DFT results

When Pb substituting for Zn in orthorhombic ordered Mg0.5Zn0.5O in Pmc21 (ordered phase of the alloy) is calculated with r²SCAN with HSE06 band edges (remark: a further charge may be stable), the highest stable charge is 2 e and the lowest stable charge is 0.00 e.

We ran r²SCAN+rVV10 on the band of the Si-N stretch of N bonded to two C, Hf and Si (mixed with the symmetric Si-C stretch of CH3 bonded to Si; one mode per cell) at the reacting site after the step O-H* + SiMe2(NMe2)2 → O-SiMe2(NMe2)* + HNMe2 on hydroxylated (-111)-oriented monoclinic HfO2 surface with 2.3 × 10¹⁴ terminal and 2.3 × 10¹⁴ bridging OH per cm² (1.3 nm² supercell) (remark: the product may have lower forms) and found that its mean length of the stretching bonds is 1.818 Å, its Cartesian force constant between the bond's two atoms (along the bond) is 11.8 eV/Å² and its share of the named motion in the band is 30 %.